DFT-PBE predicts that a (001) slab of HfVGe (hafnium vanadium germanide) (I4/mmm) (7.2 Å thin film) has an E$_{vac}$ − E$_F$ of 3.20 eV.
DFT-PBE gives a (11$\bar{2}$0) slab of Co-Ag compound CoAg (R$\bar{3}$m) (5.3 Å thin film) an E$_{vac}$ − E$_F$ of 3.98 eV.